Crystal & Space group & Case & Functional & Surface energy [J/m²] \\
\hline
ZrGeSb & P4/nmm & (001) surface, ending in Sb over Zr & r²SCAN & 0.85 \\
Tl₂Hg₃S₄ (001) surface & No. 15 & Tl-terminated, with S beneath & r²SCAN+rVV10 & 0.29 \\
chalcopyrite MgSiP2 & I-42d & (001) surface, ending in half a plane of P over MgSi & r²SCAN & 1.21 \\
Ba₂MgB₂S₆ (201̄) surface & No. 12 & S-terminated, with B beneath & r²SCAN & 0.48 \\
C₁₀H₁₈Cu₂N₄O₁₀ (011̄) surface & No. 2 & terminated by H (out of H₂O₂), with O (out of NHO), H, half a plane of H, H, N, NH (out of NHO), Cu, HO₂ (out of H₂O₂) and H beneath & r²SCAN+rVV10 & 0.23 \\
Cu₂Si (110) surface & No. 71 & Cu₂Si-terminated, with Cu₂Si beneath & r²SCAN & 0.66 \\
Rb4B9S9 & P-1 & (1-10) surface, ending in S over Rb & r²SCAN & 0.15 \\
Pd₃B (0001) surface & No. 182 & terminated by half a plane of B, with 3 Pd beneath & r²SCAN & 1.47 \\
SrPd & Cmcm & (001) surface, ending in SrPd over SrPd & r²SCAN & 0.79 \\
Ti₅Si₃C (0001) surface & No. 193 & terminated by half a plane of Ti₂C, with Ti₃Si₃ beneath & r²SCAN & 2.24 \\
Ca₂MgSi₂O₇ (100) surface & No. 14 & terminated by half a plane of O, with Ca beneath & r²SCAN & 0.94 \\
KBi₂CuS₄ (130) surface & No. 36 & Cu-terminated, with K beneath & r²SCAN & 0.28 \\
WFeP₈ (0001) surface & No. 163 & terminated by half a plane of Fe, with P beneath & r²SCAN & 1.40 \\
Tl₂Au₂P₂Se₆ (010) surface & No. 12 & terminated by 2 Se (out of AuSe₂), with Au (out of AuSe₂) and Tl₂P₂Se₂ beneath & r²SCAN+rVV10 & 0.27 \\
InAl2N3 & Cmc21 & (310) surface, ending in InAlN2 over Al & r²SCAN & 2.06 \\
YSc2InO & P4/mmm & (101) surface, ending in half a plane of YSc over ScInO & r²SCAN & 1.32 \\
MoPt₂ (110) surface & No. 71 & MoPt₂-terminated, with MoPt₂ beneath & r²SCAN & 2.14 \\
Ni2In-type MnNiGe (0001) surface & - & terminated by half a plane of Mn, with NiGe beneath & r²SCAN & 1.25 \\
TiCuGe₂ (100) surface & No. 129 & TiCuGe₂-terminated, with TiCuGe₂ beneath & r²SCAN & 1.74 \\
PtP₂O₆F₂ (0001) surface & No. 147 & F-terminated, with P beneath & r²SCAN+rVV10 & 0.12 \\
KDy(SO₄)₂·H₂O (011) surface & No. 14 & H-terminated, with 2 O (out of O₂H), half a plane of K₂O₂H₂, H (out of O₂H) and O beneath & r²SCAN & 0.32 \\
BaF3 & Pmmn & (010) surface, ending in F over BaF & r²SCAN & 0.41 \\
ZrVO₄ (001) surface & No. 12 & O-terminated, with O and ZrV beneath & r²SCAN+U & 0.89 \\
Ce₃Al₂I₂ (201̄) surface & No. 12 & I-terminated, with Ce beneath & r²SCAN+rVV10 & 0.61 \\
K₂S₃ (110) surface & No. 36 & K-terminated, with S and S beneath & r²SCAN+rVV10 & 0.30 \\
TiCrC₂ (0001) surface & No. 194 & terminated by half a plane of Cr, with C beneath & r²SCAN & 3.60 \\
MnC₆O₆N₂H₆S₂F₆ (021) surface & No. 2 & ON-terminated, with F beneath & r²SCAN+U+rVV10 & 1.12 \\
PrSbTe (001) surface & No. 129 & Te-terminated, with Pr beneath & r²SCAN+rVV10 & 0.48 \\
CaGe(PO₄)₂ (100) surface & No. 15 & terminated by half a plane of Ca, with O beneath & r²SCAN & 0.89 \\
NaAg₂ (110) surface & No. 227 & terminated by half a plane of Ag, with NaAg beneath & r²SCAN & 0.75 \\
Y₂MgVO₆ (111) surface & No. 14 & terminated by 3 O, with O beneath & r²SCAN+U & 1.34 \\
YbAg2 & I4/mmm & (110) surface, ending in YbAg2 over YbAg2 & r²SCAN & 0.81 \\